Relaxed structures from a DFT study of Ni on In's site at the In core of the perfect 60° dislocation in InP (F-43m)

They can include metastable forms and reference structures, such as a clean host or a free molecule. Learned potentials proposed many of the starting structures, and made any amorphous part.

The defect in the dipole's cell (In287NiP288, charge -1, net moment 2 μB), relaxed in r2SCAN:
576
Lattice="19.6787 -20.5315 -0.9592 23.5939 20.5315 0.4259 0 0 16.707" pbc="T T T"
P 25.767 -0.465 -0.328
P 23.946 -3.843 -0.063
In 19.059 -2.975 -0.068
In 26.359 -2.977 -0.055
P 16.717 -3.882 0.04
P 21.719 -7.255 0.124
P 29.096 -7.181 0.133
In 24.125 -6.401 0.09
P 31.586 -3.57 0.079
P 21.505 -17.536 0.214
In 23.964 -16.658 0.205
P 24.135 -14.09 0.224
In 26.582 -13.254 0.229
P 26.645 -10.666 0.19
In 21.78 -9.815 0.2
In 29.079 -9.793 0.215
In 16.91 -6.421 0.208
In 31.522 -6.212 0.187
P 11.419 -0.632 0.237
In 16.787 -16.687 0.28
P 16.944 -14.131 0.342
In 19.339 -13.244 0.266
P 19.381 -10.686 0.262
In 14.62 -9.854 0.401
P 14.554 -7.323 0.41
In 34.195 -2.872 0.398
P 12.242 -10.722 0.538
In 12.063 -3.085 0.455
In 9.828 -6.619 0.644
P 42.109 -0.462 0.589
In 37.409 0.433 0.647
P 7.412 -7.334 0.769
P 9.804 -4.13 0.803
P 34.935 -0.405 0.758
P 37.983 2.951 0.785
In 5.353 -2.935 0.933
In 33.443 4.042 0.946
In 35.844 7.289 0.895
P 33.427 6.555 1.002
P 6.03 -0.447 1.142
In 1.293 0.464 1.109
Ni 31.42 0.865 1.15
P 31.132 3.03 1.064
In 31.018 10.679 1.111
In 8.565 0.384 1.165
P 9.21 2.898 1.194
In 28.671 7.34 1.199
P 28.622 9.868 1.218
In 11.795 3.607 1.277
P 11.774 6.255 1.254
P 26.317 6.418 1.308
In 14.19 7.21 1.319
P 14.209 9.826 1.255
P 21.487 9.811 1.343
In 16.646 10.676 1.324
In 23.886 10.689 1.311
P 23.951 13.247 1.347
P 16.724 13.259 1.326
In 26.345 14.148 1.301
P 16.86 2.954 1.443
In 26.474 3.869 1.354
P 19.118 6.387 1.382
In 21.524 7.248 1.371
In 19.17 14.095 1.367
P 19.393 16.658 1.435
P 26.541 16.699 1.396
In 21.849 17.546 1.44
P 14.926 -0.557 1.468
P 24.123 2.961 1.474
In 19.27 3.821 1.474
In 17.269 0.402 1.63
P 22.174 -0.46 1.727
P 29.614 -0.243 1.69
In 24.544 0.426 1.727
P 20.291 -3.848 2.04
In 22.675 -2.986 1.999
P 27.728 -3.743 2.059
In 15.504 -3.007 2.109
In 30.173 -2.765 2.091
P 25.398 -7.22 2.188
In 20.493 -6.4 2.205
In 27.822 -6.33 2.201
In 20.343 -16.661 2.308
P 20.522 -14.101 2.347
In 22.939 -13.226 2.313
P 23 -10.658 2.289
P 30.279 -10.721 2.314
In 25.423 -9.799 2.271
P 18.114 -7.278 2.296
P 32.732 -7.159 2.299
P 17.925 -17.574 2.355
In 15.788 -13.247 2.439
In 18.187 -9.827 2.354
P 15.805 -10.704 2.476
In 13.363 -6.483 2.512
In 35.201 -6.375 2.451
P 13.224 -3.962 2.521
P 35.377 -3.801 2.503
In 11.047 -9.918 2.642
In 37.889 -2.992 2.566
P 11.016 -7.408 2.714
P 38.529 -0.484 2.714
In 40.981 0.43 2.687
In 33.557 0.703 2.724
In 6.286 -6.444 2.876
In 8.774 -3.177 2.92
In 36.888 3.895 2.879
P 6.372 -3.908 3.002
P 34.505 3.106 3.017
P 36.997 6.429 2.967
In 29.978 3.936 3.148
In 32.25 7.357 3.111
P 2.431 -0.429 3.191
In 4.903 0.462 3.225
P 29.885 6.476 3.242
P 32.218 9.874 3.181
P 9.521 -0.733 3.285
P 5.472 2.992 3.25
In 7.984 3.797 3.277
P 8.103 6.383 3.28
In 10.569 7.19 3.329
In 27.449 10.723 3.315
In 13.006 10.752 3.327
In 13.559 0.256 3.432
P 13.139 2.84 3.388
P 27.664 3.006 3.449
P 15.453 6.369 3.424
In 25.121 7.273 3.399
P 17.863 9.81 3.418
P 25.071 9.826 3.392
In 20.284 10.665 3.432
P 27.482 13.261 3.377
In 22.779 14.111 3.443
In 15.557 3.781 3.5
In 22.909 3.839 3.546
P 22.739 6.394 3.463
In 17.877 7.233 3.461
P 20.363 13.231 3.452
P 23.004 16.668 3.519
In 25.425 17.586 3.496
P 20.525 2.967 3.581
In 28.206 0.506 3.689
P 18.55 -0.457 3.763
P 25.849 -0.443 3.815
In 20.925 0.423 3.777
P 23.955 -3.834 4.11
In 19.059 -2.974 4.108
In 26.369 -2.966 4.109
P 16.717 -3.88 4.216
P 21.723 -7.25 4.298
P 29.098 -7.177 4.307
In 24.13 -6.395 4.263
P 31.584 -3.554 4.251
P 21.508 -17.535 4.389
In 16.78 -16.687 4.446
In 23.966 -16.658 4.38
P 24.136 -14.089 4.4
In 26.583 -13.253 4.404
In 19.337 -13.243 4.439
P 19.382 -10.685 4.438
P 26.646 -10.665 4.366
In 21.781 -9.812 4.375
In 29.081 -9.791 4.387
In 16.912 -6.419 4.384
In 31.523 -6.2 4.358
P 11.42 -0.632 4.415
P 16.942 -14.13 4.515
In 14.624 -9.849 4.576
P 14.555 -7.319 4.587
In 12.063 -3.085 4.631
In 34.188 -2.832 4.574
P 12.246 -10.713 4.715
In 9.828 -6.62 4.82
P 42.122 -0.468 4.761
P 34.824 -0.318 4.763
In 37.333 0.445 4.758
P 7.412 -7.336 4.945
P 37.975 2.949 4.946
P 9.804 -4.13 4.979
In 5.353 -2.936 5.11
In 33.451 4.064 5.116
In 35.853 7.301 5.07
P 33.44 6.573 5.188
P 6.028 -0.447 5.319
In 8.563 0.383 5.342
In 1.3 0.464 5.284
P 31.092 3.2 5.296
In 28.681 7.321 5.332
In 31.018 10.677 5.285
P 9.209 2.898 5.37
P 11.774 6.255 5.43
P 14.209 9.827 5.431
P 28.626 9.854 5.38
In 11.795 3.607 5.454
In 26.471 3.868 5.531
P 26.322 6.415 5.481
In 14.189 7.211 5.495
In 21.525 7.248 5.549
P 21.488 9.811 5.52
In 16.646 10.675 5.5
In 23.888 10.688 5.487
P 23.951 13.247 5.524
P 16.726 13.258 5.499
In 19.172 14.095 5.543
In 26.346 14.147 5.479
P 14.926 -0.555 5.645
P 16.862 2.955 5.62
P 24.123 2.959 5.645
In 19.272 3.822 5.65
P 19.119 6.388 5.559
P 19.394 16.656 5.608
P 26.541 16.698 5.574
In 21.85 17.543 5.614
In 17.27 0.403 5.808
P 22.195 -0.456 5.889
P 29.327 -0.423 5.886
In 24.571 0.426 5.861
P 20.294 -3.845 6.216
P 27.692 -3.798 6.238
In 22.679 -2.984 6.173
In 31.412 0.872 6.223
In 15.505 -3.005 6.286
In 30.137 -2.884 6.281
In 25.415 -9.814 6.447
P 25.38 -7.241 6.364
In 20.496 -6.397 6.38
In 27.804 -6.372 6.379
P 17.919 -17.573 6.522
In 20.34 -16.663 6.48
P 20.518 -14.103 6.522
In 22.936 -13.232 6.488
P 22.993 -10.666 6.465
P 30.279 -10.719 6.489
In 18.191 -9.822 6.53
P 18.117 -7.274 6.472
P 32.732 -7.154 6.472
In 15.8 -13.238 6.616
In 35.202 -6.37 6.618
P 15.81 -10.698 6.652
In 13.365 -6.48 6.689
P 13.225 -3.959 6.698
P 35.386 -3.791 6.658
In 37.898 -2.982 6.737
In 11.051 -9.91 6.82
P 38.504 -0.466 6.829
In 40.967 0.432 6.837
P 11.018 -7.402 6.891
In 34.032 0.669 7.011
In 6.287 -6.446 7.052
In 8.774 -3.178 7.096
In 36.935 3.914 7.051
P 37.01 6.444 7.144
P 6.372 -3.91 7.179
P 34.547 3.157 7.193
In 32.259 7.374 7.291
P 2.43 -0.428 7.37
In 4.902 0.462 7.403
P 5.472 2.993 7.426
In 29.916 4.066 7.377
P 29.864 6.572 7.438
P 32.221 9.888 7.361
P 9.521 -0.733 7.462
In 7.984 3.797 7.454
P 8.103 6.383 7.456
In 10.569 7.191 7.505
In 27.456 10.708 7.484
In 13.006 10.754 7.502
In 13.559 0.256 7.608
P 13.139 2.84 7.565
P 27.651 3.008 7.638
P 15.453 6.369 7.6
P 22.745 6.391 7.639
In 17.877 7.234 7.638
In 25.127 7.273 7.574
P 17.863 9.81 7.594
P 25.073 9.824 7.567
In 20.284 10.666 7.609
P 20.362 13.232 7.629
P 27.485 13.25 7.55
In 22.779 14.112 7.621
In 15.558 3.781 7.676
In 22.913 3.834 7.723
P 23.003 16.669 7.697
In 25.423 17.587 7.672
P 20.528 2.966 7.756
P 18.56 -0.455 7.936
In 20.94 0.423 7.946
In 28.084 0.492 7.934
P 25.765 -0.473 8.007
P 23.943 -3.846 8.288
In 19.061 -2.973 8.284
In 26.357 -2.988 8.29
In 24.123 -6.406 8.441
P 16.719 -3.879 8.392
P 31.582 -3.567 8.439
P 26.644 -10.67 8.543
P 21.717 -7.255 8.476
P 29.094 -7.188 8.486
In 31.522 -6.219 8.54
P 21.504 -17.536 8.562
In 16.799 -16.683 8.624
In 23.964 -16.66 8.556
P 24.134 -14.091 8.576
In 26.581 -13.257 8.58
In 19.342 -13.242 8.617
P 19.381 -10.685 8.615
In 21.78 -9.816 8.552
In 29.08 -9.8 8.566
In 16.913 -6.418 8.56
P 11.419 -0.631 8.591
P 16.948 -14.128 8.693
In 14.625 -9.848 8.753
P 14.557 -7.318 8.763
In 12.064 -3.084 8.808
In 34.21 -2.893 8.752
P 12.247 -10.712 8.892
P 42.099 -0.457 8.928
In 9.828 -6.618 8.998
P 35.016 -0.425 9.043
In 37.47 0.432 8.962
P 7.413 -7.333 9.124
P 37.997 2.955 9.127
P 9.805 -4.129 9.157
In 35.856 7.302 9.247
In 5.353 -2.936 9.285
In 33.445 4.065 9.301
P 33.441 6.573 9.364
P 6.028 -0.448 9.496
In 8.563 0.384 9.518
In 1.287 0.464 9.456
P 9.209 2.898 9.547
P 31.078 3.215 9.46
In 28.666 7.345 9.549
In 31.019 10.681 9.466
In 11.794 3.607 9.63
P 11.773 6.256 9.606
P 14.209 9.828 9.606
P 28.622 9.872 9.572
In 26.463 3.871 9.725
P 19.121 6.387 9.734
P 26.316 6.417 9.665
In 14.19 7.212 9.671
In 21.527 7.247 9.724
P 21.489 9.81 9.696
In 16.645 10.679 9.674
In 23.889 10.688 9.663
P 23.952 13.246 9.7
P 16.722 13.265 9.672
In 19.169 14.1 9.718
In 26.347 14.145 9.65
P 26.541 16.696 9.748
P 14.929 -0.555 9.82
P 16.864 2.954 9.796
P 24.118 2.957 9.829
In 19.274 3.821 9.826
P 19.392 16.664 9.783
In 21.849 17.549 9.791
In 17.274 0.403 9.981
P 22.177 -0.462 10.077
P 29.316 -0.42 10.071
In 24.546 0.424 10.071
In 31.426 0.857 10.31
P 20.29 -3.849 10.393
P 27.685 -3.803 10.419
In 22.674 -2.988 10.352
P 25.378 -7.244 10.542
In 15.506 -3.005 10.463
In 30.127 -2.888 10.464
P 22.992 -10.667 10.642
In 25.415 -9.817 10.624
P 18.114 -7.276 10.649
In 20.493 -6.4 10.558
In 27.801 -6.378 10.558
P 17.93 -17.573 10.704
In 20.348 -16.662 10.659
P 20.521 -14.103 10.7
In 22.937 -13.233 10.666
P 30.278 -10.725 10.668
In 18.191 -9.823 10.708
P 32.73 -7.163 10.654
In 15.802 -13.238 10.793
P 15.809 -10.698 10.83
In 35.202 -6.387 10.804
In 13.365 -6.48 10.866
P 13.226 -3.959 10.875
P 35.385 -3.809 10.858
In 37.9 -2.992 10.921
In 11.051 -9.912 10.998
In 40.993 0.43 11.038
P 11.019 -7.403 11.068
P 38.54 -0.483 11.061
In 34.024 0.679 11.15
In 6.286 -6.442 11.23
In 36.94 3.916 11.228
In 8.774 -3.176 11.273
P 37.011 6.444 11.32
P 6.372 -3.906 11.356
P 34.551 3.158 11.367
P 2.423 -0.427 11.542
In 32.259 7.368 11.473
P 32.221 9.883 11.538
P 9.522 -0.732 11.639
In 4.897 0.462 11.577
P 5.468 2.992 11.603
In 7.982 3.795 11.63
In 29.934 4.026 11.599
P 8.101 6.381 11.634
P 29.872 6.543 11.625
P 13.139 2.84 11.741
In 10.568 7.187 11.682
P 25.07 9.826 11.746
In 13.005 10.746 11.681
In 27.447 10.725 11.669
P 27.482 13.264 11.73
In 13.561 0.256 11.784
P 27.651 3.007 11.824
P 15.454 6.369 11.776
P 22.739 6.392 11.817
In 17.878 7.234 11.812
In 25.12 7.273 11.758
P 17.863 9.811 11.768
In 20.284 10.667 11.784
P 20.362 13.234 11.803
In 22.779 14.114 11.795
In 25.424 17.587 11.848
P 20.526 2.966 11.935
In 15.558 3.781 11.852
In 22.91 3.836 11.907
P 23.002 16.672 11.871
P 18.551 -0.457 12.115
In 20.927 0.422 12.131
P 25.789 -0.463 12.195
In 28.119 0.503 12.153
P 23.942 -3.844 12.466
In 19.059 -2.975 12.462
In 26.355 -2.983 12.474
In 24.123 -6.404 12.619
P 16.717 -3.881 12.57
P 31.57 -3.572 12.618
P 21.505 -17.536 12.744
In 23.964 -16.66 12.735
P 26.643 -10.671 12.72
In 21.779 -9.816 12.73
In 29.079 -9.802 12.744
P 21.717 -7.255 12.653
P 29.092 -7.191 12.664
In 16.911 -6.42 12.738
In 31.518 -6.222 12.719
In 16.802 -16.685 12.802
P 24.134 -14.092 12.754
In 26.581 -13.258 12.758
In 19.341 -13.243 12.795
P 19.381 -10.686 12.792
P 11.42 -0.63 12.768
P 16.947 -14.129 12.871
In 14.622 -9.852 12.93
P 14.555 -7.321 12.94
In 34.188 -2.892 12.939
In 12.064 -3.083 12.985
P 12.245 -10.72 13.069
P 42.116 -0.464 13.123
In 9.829 -6.617 13.175
P 34.939 -0.404 13.223
In 37.425 0.435 13.154
P 7.413 -7.331 13.299
P 9.805 -4.128 13.333
P 37.999 2.951 13.3
In 35.851 7.292 13.425
In 5.352 -2.934 13.464
In 33.429 4.037 13.485
P 33.438 6.551 13.54
In 1.297 0.464 13.64
In 31.018 10.683 13.641
P 6.026 -0.446 13.671
In 8.562 0.383 13.695
P 9.208 2.897 13.724
P 31.096 3.12 13.662
In 28.662 7.349 13.719
P 28.62 9.875 13.745
In 11.794 3.606 13.807
P 11.773 6.254 13.784
P 26.315 6.415 13.842
In 14.189 7.209 13.848
P 14.209 9.824 13.784
In 23.886 10.691 13.84
In 26.345 14.149 13.832
In 26.473 3.866 13.921
P 19.118 6.388 13.912
In 21.524 7.248 13.903
P 21.487 9.812 13.872
In 16.647 10.672 13.853
P 23.95 13.249 13.877
P 16.726 13.255 13.854
In 19.172 14.095 13.897
P 26.539 16.7 13.926
P 14.926 -0.556 13.998
P 16.861 2.954 13.973
P 24.122 2.961 14.009
In 19.271 3.822 14.004
P 19.396 16.657 13.966
In 21.852 17.545 13.97
In 17.27 0.402 14.161
In 24.549 0.428 14.248
P 22.179 -0.459 14.254
P 29.332 -0.408 14.284
In 22.675 -2.986 14.531
P 20.291 -3.848 14.571
P 27.687 -3.798 14.596
In 15.505 -3.006 14.64
In 30.129 -2.872 14.648
P 25.378 -7.242 14.719
In 20.494 -6.399 14.736
In 27.801 -6.372 14.735
In 20.341 -16.664 14.839
In 22.936 -13.233 14.843
P 22.992 -10.667 14.82
P 30.278 -10.722 14.847
In 25.414 -9.816 14.801
P 18.115 -7.275 14.827
P 32.731 -7.163 14.831
P 17.92 -17.573 14.887
P 20.519 -14.104 14.878
In 18.191 -9.823 14.885
In 31.354 0.899 14.943
In 15.803 -13.236 14.971
P 15.81 -10.697 15.007
In 13.365 -6.481 15.043
In 35.203 -6.385 14.98
P 35.387 -3.81 15.03
P 13.225 -3.96 15.051
In 37.897 -2.99 15.098
In 11.052 -9.912 15.173
P 11.019 -7.403 15.245
P 38.515 -0.476 15.244
In 40.975 0.431 15.215
In 6.286 -6.444 15.407
In 8.774 -3.177 15.45
In 34.073 0.681 15.393
In 36.958 3.918 15.405
P 6.372 -3.908 15.532
P 34.574 3.164 15.541
P 37.013 6.446 15.499
In 32.257 7.372 15.639
P 2.43 -0.427 15.725
P 32.221 9.886 15.712
P 9.521 -0.733 15.815
In 4.902 0.462 15.757
P 5.471 2.993 15.782
In 7.984 3.796 15.808
In 29.959 4.055 15.761
P 8.102 6.382 15.812
P 29.867 6.563 15.796
In 27.449 10.719 15.848
P 13.138 2.84 15.918
In 10.568 7.189 15.86
In 25.121 7.277 15.933
P 17.862 9.809 15.948
P 25.069 9.829 15.922
In 13.006 10.747 15.858
P 27.482 13.259 15.907
In 13.559 0.256 15.961
P 27.679 2.989 15.997
In 15.557 3.78 16.029
P 15.453 6.368 15.954
P 22.74 6.393 15.994
In 17.877 7.233 15.991
In 20.283 10.666 15.962
P 20.362 13.232 15.983
In 22.779 14.112 15.974
In 25.424 17.588 16.027
P 20.523 2.966 16.112
In 22.907 3.836 16.084
P 23.003 16.67 16.051
P 18.552 -0.457 16.293
In 20.929 0.423 16.308
In 28.109 0.46 16.375
